DFT results

A neutral Ca vacancy in Ca3LaY3Te8 [R-3m, No. 166] (30-atom cell) was studied in DFT (LDA), where its density of states within about 0.4 eV of the Fermi level equals 0.232 states/eV per atom.
Ta substituting for Nb in Y2NbIr3 [P63/mmc] (1 in 6) was studied in rVV10, where its density of states within about 0.4 eV of the Fermi level equals 0.690 states/eV per atom.
Within DFT-PBEsol, a neutral Mg vacancy (4-fold site) in Mg5Zn2In [Fmmm, No. 69] (32-atom cell) is found to have a density of states within about 0.4 eV of the Fermi level of 0.381 states/eV per atom.
Within DFT-PBEsol, SrIrZn2 [P6_3/mmc, No. 194] is found to have a density of states within about 0.4 eV of the Fermi level of 0.523 states/eV per atom.